vdW-DF-C09 gives a sheet of Sn3GeS4Se4 in P3m1 (2 layers) (remark: doubtful) an ionisation energy of 6.4 eV.